Calculations on diffusion of the Ta vacancy along the (10-13) twin boundary in WC-type TaN with RPBE (remark: not checked against measurements) yield an E_seg relative to the same defect in bulk TaN (negative = bound) of -1.06 eV.